First-principles data

- Zr3Te5Se (space group #146), with the lattice vectors of Pt3Te5Se: HSE06+D3(BJ) DOS within ~0.2 eV of EF 0.309 states/eV per atom
- GaYH6 (space group #166), under biaxial strain of +2% in the (0001) plane, other dimensions fixed: r²SCAN DOS within ~0.2 eV of EF 0.064 states/eV per atom, elastic strain energy 3.827 meV per atom, average in-plane stress (σxx + σyy)/2 (tensile > 0) 3.437 GPa
- AlTaTiC (space group #164): HSE12s DOS within ~0.2 eV of EF 0.213 states/eV per atom
- CdAlF6 (space group R-3m), on the lattice of CdTlF6: GGA-PBEsol DOS within ~0.2 eV of EF 1.794 states/eV per atom
- Sb4GaPAs4 (space group #160), with the lattice vectors of In4GaPAs4: HSE12 DOS within ~0.2 eV of EF 0.337 states/eV per atom
- InPt2Sc (space group #63): GGA-PBEsol DOS within ~0.2 eV of EF 0.479 states/eV per atom, GH 56.04 GPa, Young's modulus (Voigt–Reuss–Hill average) 150.4 GPa, Poisson's ratio (Hill) 0.342, polycrystalline P-wave velocity 4.177 km/s, polycrystalline transverse sound velocity 2.050 km/s
- PdGe2 (space group Pnnm): LDA DOS within ~0.2 eV of EF 0.340 states/eV per atom
- WC-type ZrSe: HSE DOS within ~0.2 eV of EF 0.068 states/eV per atom
- Zr3Al (space group P63/mmc): r²SCAN DOS within ~0.2 eV of EF 0.810 states/eV per atom
- Al2FeMn (space group #123): LDA DOS within ~0.2 eV of EF 0.877 states/eV per atom, average Fermi velocity 2.613 10⁵ m/s, spin polarisation near the Fermi level -46.16 %, largest local magnetic moment (spin contribution) 2.000 μB
- Sc2CuIn (space group P4/mmm), on the lattice of Sc2AuIn: LDA DOS within ~0.2 eV of EF 0.933 states/eV per atom, average Fermi velocity 2.800 10⁵ m/s
- Bi2Ag5Cs (space group #156): TASK DOS within ~0.2 eV of EF 0.296 states/eV per atom
- Cu2Ba (space group #227), with the lattice vectors of BaPd2: r²SCAN DOS within ~0.2 eV of EF 0.329 states/eV per atom, free-carrier plasma energy averaged over all directions 2.376 eV, directionally averaged resistivity–mean free path product 34.19 10⁻¹⁶ Ω m²
- OsLuSi3 (space group #107), with the lattice vectors of LaOsSi3: revTPSS DOS within ~0.2 eV of EF 0.361 states/eV per atom
- L12 Pd3Fe, biaxial ε∥ = +4.5%, (110) plane: GGA-PBEsol DOS within ~0.2 eV of EF 0.918 states/eV per atom, average Fermi velocity 2.914 10⁵ m/s, spin polarisation near the Fermi level -49.19 %, largest local magnetic moment (spin contribution) 3.373 μB, elastic strain energy 57.55 meV per atom, average in-plane stress (σxx + σyy)/2 (tensile > 0) 13.66 GPa [experiment: unstrained Pd3Fe (Cu3Au type, Pm-3m): ordered moment 2.72 μB (for Fe, ordered state)]
- Co4Al3Ge (space group P4/mmm): optB86b-vdW DOS within ~0.2 eV of EF 0.533 states/eV per atom, spin polarisation near the Fermi level 31.23 %, largest local magnetic moment (spin contribution) 0.530 μB
- CuRu2Ta (space group #225): LDA DOS within ~0.2 eV of EF 1.181 states/eV per atom, average Fermi velocity 3.165 10⁵ m/s
- Fe3Al (space group Fm-3m), +2% biaxial strain in the (001) plane, other dimensions held: r²SCAN DOS within ~0.2 eV of EF 0.818 states/eV per atom, average Fermi velocity 3.379 10⁵ m/s, spin polarisation near the Fermi level -59.80 %, largest local magnetic moment (spin contribution) 2.734 μB, elastic strain energy 5.726 meV per atom, average in-plane stress (σxx + σyy)/2 (tensile > 0) 4.313 GPa [experiment: unstrained Fe3Al (Fm-3m): ordered moment 2.14 μB (for Fe, Fe I site)]
- Ag2CaSi2 (space group #139): GGA-PBEsol DOS within ~0.2 eV of EF 0.271 states/eV per atom, free-carrier plasma energy averaged over all directions 5.525 eV, in-plane Drude plasma frequency 5.150 eV, c-axis unscreened plasma energy 6.207 eV, directionally averaged resistivity–mean free path product 14.62 10⁻¹⁶ Ω m², in-plane ρλ product 16.81 10⁻¹⁶ Ω m²
- PbSTe (space group P63mc), on the lattice of SnSTe: HSEsol DOS within ~0.2 eV of EF 0.750 states/eV per atom
- Zr3C2 (space group #167): BLYP DOS within ~0.2 eV of EF 0.646 states/eV per atom
- AlB3Sb3As (space group #6): r²SCAN DOS within ~0.2 eV of EF 0.047 states/eV per atom
- Ta2Mo3IrAl2 (space group P4mm): GGA-PBEsol DOS within ~0.2 eV of EF 0.783 states/eV per atom, GH 69.25 GPa, Young's modulus (Voigt–Reuss–Hill average) 188.2 GPa, elastic stiffness c11 269.9 GPa, elastic stiffness c12 200.7 GPa, elastic stiffness c13 181.3 GPa
- TiCo2Nb (space group #225): HSE DOS within ~0.2 eV of EF 0.572 states/eV per atom, spin polarisation near the Fermi level 73.73 %, GH 85.82 GPa, Young's modulus (Voigt–Reuss–Hill average) 219.8 GPa, elastic stiffness c11 257.7 GPa, elastic stiffness c12 121.9 GPa